With r²SCAN, we obtain for substitutional Si at the C site near the interface between SiO2 and the polar faces of 4H-SiC (1.1 Å into the 4H-SiC from interface 1, the Si face, (0001), of 4H-SiC against SiO2, at a site bonded to 4 Si) (remark: one site in one model; one charge is only metastable; the same calculation in HSE06 missed its lab check) a transition level above valence band of 4H-SiC (+2/+1) of -0.67 eV and a transition level above valence band of 4H-SiC (+1/0) of -0.08 eV.